KAlSnO4 [I-4] was studied in SOGGA11 (remark: without LO-TO splitting), where its highest zone-center phonon frequency equals 826 cm-1. In experiments on CuAl2 (CuAl2 type, I4/mcm), the band gap is 0 eV (a metal, no gap). CuAl2 [Cmcm] was studied in DFT (LDA), where its calculated band gap equals 0.00 eV. In4N3As [Pm] (on the lattice of In4N3P) was studied in PET-OMat-S (machine-learned potential) (remark: without LO-TO splitting), where its highest zone-center phonon frequency equals 515 cm-1. Within DD-RSH-CAM+SOC, SrLaAgS3 [C2/m] is found to have a calculated band gap of 2.37 eV. Ge2Sb2O [Cmc21] was studied in r2SCAN+D3(BJ), where its calculated band gap equals 0.00 eV. Within DFT-PBEsol, LiNiBr4 [I-4] (remark: not the ground state) is found to have an elastic constant C33 of 11.93 GPa, an elastic constant C44 of 5.16 GPa, a largest spin moment on one atom of 1.548 μB, a Poisson's ratio (Hill average) of 0.300, a longitudinal speed of sound in a polycrystal of 1.802 km/s and a transverse speed of sound in a polycrystal of 0.963 km/s. Within rVV10, Hf3Sn2SSe9 [P3m1] is found to have a mean electron effective mass of 0.44 m_e. Within DFT-PBEsol, Cs2Rb2BeAsP [R3m] ((0001) biaxial strain, ε = +1.5%) is found to have an energy relative to the unstrained cell of 1.732 meV/atom and a mean in-plane stress, positive in tension of 0.471 GPa. Within PET-MAD-S 1.6 (machine-learned potential), Sr4CaS5 [I4/mmm] is found to have a formation energy of -2.49 eV/atom. Within M11, K2HgSiSe4 [I-42m] (uniaxially strained by +2.4% along [001], zero transverse strain) is found to have a calculated band gap of 6.80 eV. Mg2Rh6C [Fm-3m] was studied in DFT-PBEsol, where its volume equals 13.3 Å³/atom. YNiCuZn [R3m] was studied in MS2 (remark: doubtful: it includes the strain energy of another functional's geometry), where its formation energy equals -0.28 eV/atom. Within DFT-PBEsol, orthorhombic BaSi2 [Pnma] (+0.5% uniaxial strain along [001]) (remark: doubtful) is found to have a static dielectric constant of 20.4. Sr2SbSnBi [P21/m] was studied in DFT-r2SCAN, where its formation energy equals -0.75 eV/atom. HfTaGa [Fmmm] was studied in DFT-r2SCAN, where its volume equals 18.0 Å³/atom. Rb2LiIrO6 [Fm-3m] was studied in SCAN0, where its calculated smallest direct gap equals 1.933 eV and its median energy of the optical transitions equals 3.571 eV.